Calculated properties

Crystal & Space group & System & Method & Remark & Top optical phonon [cm-1] \\
\hline
Al3NiRu2 & P-3m1 & at 5 GPa & HSE12s & without LO-TO splitting & 380 \\
YIn2AlN4 & Pm & - & PET-OMAD-S (machine-learned potential) & without LO-TO splitting & 681 \\
BiInO3 & Pna21 & +1.2% biaxial strain in the (001) plane & PBEsol & without LO-TO splitting & 559 \\
InGaSe3 & P63/mmc & - & PBEsol & without LO-TO splitting & 260 \\
Ti4Ru4C3N & I4mm & - & PBEsol & without LO-TO splitting & 702 \\
SbGa3P2As2 & P3m1 & at 4 GPa & PBEsol & without LO-TO splitting & 375 \\
ZnRuYSi2 & I-4m2 & - & PBEsol & without LO-TO splitting & 417 \\
ferroelectric TaLiO3 & R3c & uniaxially strained by -3% along [0001] & r2SCAN & without LO-TO splitting & 929 \\
Au2Zr & I4/mmm & with the lattice vectors of NbAu2 & PBEsol & without LO-TO splitting & 210 \\
SnGeCO6 & P312 & - & r2SCAN & without LO-TO splitting & 841 \\
InCaSiH & P3m1 & with the lattice vectors of CaInGeH & HISS & without LO-TO splitting & 1184 \\
CrV3Hf2 & R-3m & - & r2SCAN & without LO-TO splitting & 274 \\
CsBr2 & C2/m & - & PET-MAD-S 1.6 (machine-learned potential) & without LO-TO splitting & 229 \\
Al5GaSbAs5 & P3m1 & -3% biaxial strain parallel to (0001) & SevenNet-0 (machine-learned potential) & without LO-TO splitting & 344 \\
RhAlCl6 & C2 & - & r2SCAN+D3(BJ) & without LO-TO splitting & 384 \\
AgPdSrBa & Amm2 & +1% biaxial strain parallel to (001) & PET-OMat-S (machine-learned potential) & without LO-TO splitting & 116 \\
Mo2N & R-3m & - & HSE06 & without LO-TO splitting & 665 \\
TiAl3-type Pd3In & I4/mmm & -1% biaxial strain in the (110) plane & PBEsol & without LO-TO splitting & 212 \\
Ag2CdSe4 & I41/a & at 8 GPa & PBEsol & without LO-TO splitting & 244 \\
In2Al5As4Bi3 & R3m & uniaxially strained by -0.8% along [1-100] & r2SCAN & without LO-TO splitting & 363 \\
SnGe4Si & Imm2 & at 3 GPa & MACE-MPA-0 (machine-learned potential) & without LO-TO splitting & 351 \\
InWO4 & P21/c & under uniaxial strain of -3.6% in the [100] direction, other dimensions fixed & r2SCAN & without LO-TO splitting & 781 \\
Bi2N & I41/amd & - & PET-OMat-S (machine-learned potential) & without LO-TO splitting & 189 \\
TaPt & P4/mmm & - & PBEsol & without LO-TO splitting & 163 \\
Co3Ni & Pm-3m & - & PBEsol & without LO-TO splitting & 260 \\
SnMgK2Te4 & I-42m & - & vdW-DF2 & without LO-TO splitting & 227 \\
WTa2Mo6 & P-31m & - & EAM (force field) & without LO-TO splitting & 246 \\
TlAuMg4 & I422 & - & r2SCAN & without LO-TO splitting & 254 \\
W5Nb3 & Im-3m & - & HSE06 & without LO-TO splitting & 266 \\
Sc4SiSe3 & I4/mmm & - & PBEsol & without LO-TO splitting & 360 \\
InHf2N & P63/mmc & - & PET-OMat-S (machine-learned potential) & without LO-TO splitting & 517 \\
LiCdIrH6 & F-43m & - & HSE06 & without LO-TO splitting & 2178 \\